DFT results

Calculations on monoclinic Na2CaPO4F (P21/c, No. 14) with HSE06 yield a computed electronic band gap of 6.71 eV.
Calculations on trigonal Ni3P (P-3c1, No. 165) with r2SCAN yield a computed electronic band gap of 0.00 eV. Experiment gives Ni3P (I-4) a band gap of 0 eV (a metal, no gap).
Calculations on Al2MnO4 spinel with r2SCAN+U yield a computed electronic band gap of 3.69 eV.
With r2SCANh, we obtain for KNbO2 (P63/mmc) a computed electronic band gap of 1.89 eV.
With HSE06, we obtain for trigonal Al3BC (P3m1, No. 156) a computed electronic band gap of 0.00 eV.
Calculations on rhombohedral MgGeB2O6 (R-3, No. 148) with r2SCAN yield a computed electronic band gap of 5.40 eV.
With r2SCANh, we obtain for orthorhombic Ta3CuO8 (Ibam, No. 72) a computed electronic band gap of 2.24 eV.
With r2SCAN+rVV10, we obtain for trigonal Ti4MgS7 (P-3m1, No. 164) a computed electronic band gap of 0.00 eV.